Computed values

| Formula | Symmetry | Functional | Result |
|---|---|---|---|
| MoWGe4 | No. 12 | GAM | volume 14.7 Å³/atom |
| zinc-blende NiN | - | GGA-PBEsol | elastic constant C44 49.78 GPa; Poisson's ratio (Hill average) 0.439; longitudinal speed of sound in a polycrystal 6.693 km/s; transverse speed of sound in a polycrystal 2.211 km/s; elastic Debye temperature 351.3 K |
| AgSrI2Br | No. 5 | PBEsol+D3(BJ) | volume 32.9 Å³/atom |
| CdPd2Ti | No. 123 | r2SCAN+D3(BJ)-ATM | density of states within about 0.2 eV of the Fermi level 0.724 states/eV per atom; mean Fermi velocity 3.634 10⁵ m/s |